DFT results

LAK predicts that AuTe2Cl (Cmcm) (r2SCAN structure, axes a < c < b) (remark: without dispersion, so weakly bound layers or chains may lie too far apart; its Fermi surface is small, so slight doping could change this greatly) has a mean Fermi velocity vF of 4.73 ×10⁵ m/s.
rev-vdW-DF2 predicts that the reaction CHC* → C2* + H* on Al/Rh-terminated RhAl(110) (remark: this method missed its lab check) has a forward barrier Ea,fwd, referenced to the adsorbed reactant of 1.20 eV.
DD-PBE0 predicts that Cl on O's site in amorphous InGaZnO4 of low density (5.24 g/cm³) (at an O site originally bonded to Ga at 1.81 Å, Ga at 1.86 Å, Zn at 2.00 Å, Fermi level at the conduction band minimum, against ½Cl2 and ½O2) (remark: a learned potential made the glass; not checked against measurements; one site in one model) has a defect formation energy E^f[X^q] for q = +1 of 2.16 eV.
rev-vdW-DF2 gives an ordered monolayer of the thiol C18H38S (R-SH → RS* + H*, R = octadecyl, H* on a surface anion) on clean TiO2 anatase (101) (coverage 2.58 molecules nm⁻², 1 per surface cell) (remark: this kind of calculation missed its lab check; such tilts were far too large; protons moved, so the layer isn't quite the equation's product) an inclination of the molecular tails to the surface normal of 64 deg.
r²SCAN on r²SCAN+rVV10 geometries gives an N atom (in N2; bonded to N) of reacted N2O (split into N2 (on Ir) and O (on Ir)) on bare Ir(111) (coverage 0.98 per nm²) (remark: other products may be lower) a ground-state Bader charge of N of 0.36 e, a Bader charge on core-ionised N, counting the hole's positive charge of -0.56 e and a Bader electrons gained by the adsorbate upon core-hole creation (overestimates the charge transfer) of 0.97.
r²SCAN+rVV10 gives isopropanol adsorbed on clean Mo(110) (in-plane cell area 1.12 nm²) a Δμ per cell on adsorption (positive for positive end outward) of 0.63 e Å, a ΔΦ of -1.03 eV, a ΔE_ZPE of adsorption of 0.02 eV and a harmonic entropy change of adsorption, ΔS_ads(250 °C, 1 bar) of -164 J/(mol K).
HSE06 gives V_O-In_Hf in baddeleyite-type hafnium(IV) oxide (3-fold Hf-coordinated O site, mean distance 2.08 Å, total magnetic moment 0 μB for q = -1 and 1 μB for q = -2) (remark: from an extrapolated curve; such values missed their lab check) an energy released on relaxing charge state -2 from the equilibrium geometry of charge state -1 to its own of 0.79 eV and a Huang–Rhys S of the final charge state -2 after a vertical transition at the geometry of charge state -1 of 21.
r²SCAN+SOC predicts that Zr2CuGe4 (Cmcm) (after r2SCAN structural relaxation, unit cell with c < a < b) has a mean Fermi velocity vF of 5.82 ×10⁵ m/s.
r²SCAN+rVV10 gives the band of the antisymmetric deformation of CH3 bonded to C (mixed with the scissor of CH2 bonded to C and N; antisymmetric deformation of CH3 bonded to N; 6 modes per cell) at the reacting site after the step O-H* + Hf(NEtMe)4 → O-Hf(NEtMe)3* + HNEtMe on OH-terminated amorphous SiO2 (4.1 OH nm⁻²) (1.5 nm² per periodic cell) (remark: such values missed their lab check in r2SCAN+rVV10; one small patch, and a learned potential made the glass; the product may have lower forms) a lowest harmonic frequency in the band of 1473 cm-1 and a highest harmonic frequency in the band of 1490 cm-1.
r²SCAN+rVV10 predicts that the reaction Al* + NH3(g) → Al(NH3)* at a top Al atom (originally bonded to 3 F and 3 O) on fluorinated alpha-Al2O3(0001), 10.2 F/nm² (rebuilt surface structure, A_cell = 1.37 nm²) (remark: not checked against measurements; a state may be metastable; the starting site has a lower form; the surface has many rebuilt forms, and lower ones may exist) has a reaction energy ΔE for taking up the ligand of -2.29 eV.
CCSD(T)//ωB97X-D3(BJ) gives gaseous Se(NH2)2 (name: diamidoselenium) (remark: not checked against measurements; the ion is at best metastable; a dipole-bound anion wouldn't show in this basis) an adiabatic EA of -0.23 eV.
r²SCAN gives Li2Tl (Cmcm) (r2SCAN-relaxed structure, a < c < b) a G/A (ballistic) across (001) of 0.605 ×10¹⁵ S/m², a G/A (ballistic) across (100) of 0.490 ×10¹⁵ S/m², a G/A (ballistic) across (010) of 0.399 ×10¹⁵ S/m², a G/A (ballistic) across (110) of 0.491 ×10¹⁵ S/m², a G/A (ballistic) across (101) of 0.549 ×10¹⁵ S/m² and a G/A (ballistic) across (011) of 0.582 ×10¹⁵ S/m².
r²SCAN ΔSCF on r²SCAN+rVV10 geometries gives a surface Al atom (bonded to 6 Ru and 4 Al, and to Cl of the adsorbate; level with the adsorbate-free surface's top heavy atom) beside adsorbed atomic Cl on clean (110)-oriented RuAl surface (adsorbed at an areal density of 1.00/nm²) (remark: its lab check passed, but had no case like this) a binding energy offset of the aluminum 2p3/2 photoemission peak from the substrate's own peak of 0.67 eV, an Al 2p3/2 initial-state shift vs. the substrate line of 0.81 eV and a final-state relaxation term in BE(Al 2p3/2) − BE(substrate Al 2p3/2) of -0.14 eV.
r²SCAN+rVV10 predicts that the reaction Si-C + HBr → Si-Br + H-C of one molecule with one Si-C bond in a-SiCN:H with 39 at.% H (modeled as Si36N22C28H54) (at one 1.89 Å bond picked for a low transition state, with the attacked Si bonded to 1 H, 2 N and 1 C, and the leaving C to 1 H and 3 Si at angles of 99°, 112° and 124° to the bond) (remark: the glass is a bond-switching model) has a ΔE_ZPE (free gas + empty glass → pre-reactive complex) of 0.03 eV and a ZPE correction to the reaction energy (from the gas-phase molecule and pristine glass) of 0.17 eV.
PBEsol on r²SCAN+rVV10 geometries predicts that a freestanding Hf0.5Zr0.5O2 membrane with (100) faces and 6 cation layers, derived from the polar oIII polymorph (Pca2_1) (polar axis c, Hf and Zr in alternate planes, 1×2 cell, bare, doped with 1 Sr for Hf and 1 O vacancy per 51 Å² cell, dopants in the second cation layer at the face with the lower vacuum level before doping) (remark: the same calculation in r2SCAN+rVV10 missed its lab check; includes a lasting rearrangement of the host) has a segregation energy from the film's middle (negative if favorable) of -0.724 eV per Sr.
rev-vdW-DF2 gives pseudomorphic V on Pd(100) (remark: the same calculation in r2SCAN+rVV10 missed its lab check on wetting; the program warned about an electronic state) an adsorption energy per atom of the first monolayer, free-atom reference (positive = exothermic) of 5.15 eV.
HSE06 on r²SCAN geometries gives an H atom (of a hydroxyl; nearest O at 1.065 and 1.36 Å; its O has In at 2.15 Å (which has 6 O), In at 2.24 Å (5 O), In at 2.36 Å (6 O)) at interstitial H (charge +1; as a hydroxyl; nearest metals In at 2.6 Å, In at 2.6 Å, In at 2.7 Å, In at 2.8 Å and In at 2.8 Å) in amorphous indium-zinc oxide (1:1 In:Zn) (remark: such values missed their lab check, which had only other elements; a learned potential made the glass; includes a lasting rearrangement of the glass) a ²H C_Q of 0.086 MHz and a ηQ of 0.03.
r²SCAN ΔSCF on HSE06 geometries predicts that an Al atom (bonded to 3 O at 1.82 to 1.98 Å and 1 Al at 2.77 Å; 1.4 Å from the defect's centre; 2.9 Å into the amorphous Al2O3 from the interface) at an O vacancy (charge 0; 3.1 Å into the amorphous Al2O3 from the interface) in a stack of a-ZrO2-coated a-Al2O3 (remark: atoms' shifts narrowly missed their lab check; one small model of the interface; includes a wider rearrangement of the stack; the frozen core made Al's shifts 12% off in test molecules) has an Al 2p core-level shift relative to the same atom in the defect-free structure of -0.92 eV.
HSE06 gives polar orthorhombic (Pca21) Hf0.75Zr0.25O2 with uncompensated vacancies on 6.25% of the O sites (stress-free, one quasi-random Hf24Zr8O60 cell, single domain, axis 1 the long one and 3 along the polarization as counted from fluorite) (remark: not checked against measurements) a piezoelectric tensor element e33 of -1.58 C/m2, a piezoelectric tensor element e31 of -1.43 C/m2, a piezoelectric tensor element e32 of -1.33 C/m2, a piezoelectric tensor element e15 of -0.17 C/m2 and a piezoelectric tensor element e24 of 0.54 C/m2.
scalar-relativistic MP2 gives an isolated system of one neutral calcium atom and one neutral germanium atom (different orbitals for different spins, lowest state found) (remark: unlike r2SCAN's) a net number of unpaired electrons at 0.9 Å of 0.00.
r²SCAN+rVV10 predicts that a rutile TiO2/SnO2 (110) superlattice (repeat unit of 1 + 1 cation layers, cell fully relaxed in Pm symmetry) (remark: not checked against measurements) has an effective coordination number of Sn of 6, a Δr_max(Sn) from the ideal site of 0.01 angstrom and a Δr_max(O) from the ideal site of 0.06 angstrom.
PBE0-D3(BJ) predicts that the gas-phase reaction W(CO)5(NCMe) → W(CO)5 + MeCN (NCMe: acetonitrile) (remark: this method missed its lab check) has a ΔH_diss(298 K) of the bond of 149.0 kJ mol⁻¹ and a reaction entropy change at 298 K, 1 bar of 155 J/(mol K).
rev-vdW-DF2//r²SCAN+rVV10 gives the reaction Hf(NMe2)4 → C8H23HfN4* + H* (by C-H scission; Hf(NMe2)4 = tetrakis(dimethylamido)hafnium) at a full inhibitor layer of 1-hexyne (bound by BuCCH → C6H9* + ½ H2; 5.4 per nm²) on clean W(110) (in-plane cell area 1.48 nm²) (remark: not checked against measurements; from a constrained structure, not a true saddle) an apparent barrier (transition state vs. separated reactants) of 4.56 eV, a ΔE‡ (from the adsorbed state) of 5.11 eV and a shift of the transition-state energy by the inhibitor, inhibited less uninhibited surface, each at its best site of 7.60 eV.
optB88-vdW//rev-vdW-DF2 predicts that adsorbed O atoms on the Si-terminated RhSi(011) facet, MnP prototype, axis order b < a < c (slab cell with a surface area of 1.58 nm²) (remark: not checked against measurements; the surface itself rearranges; lies above a mixture of thinner and denser layers in rev-vdW-DF2; may be far too high, as forms that rebuild the surface were set aside) has a mean reaction energy per adsorbate for forming the adlayer from O2(g), at 13.3 nm⁻² of -2.58 eV.